Computed values

A surface Ti atom (bonded to 5 N, and to N of the adsorbate; level with the adsorbate-free surface's top heavy atom; one of 3 alike) beside the adsorbed product of the step ZrCp(NMe2)3 → Zr(C5H5)(NMe2)2* + NMe2* on clean TiN(100) slab (coverage 0.86 per nm²) was studied in RPBE ΔSCF on r2SCAN+rVV10 geometries (remark: its lab check passed, but had no case like this; the program warned about the relaxation's electronic state; its calibration, in a metal, may not carry over; the product may have lower forms), where its BE(Ti 2p3/2) relative to the Fermi edge with single-line experimental calibration equals 454.83 eV.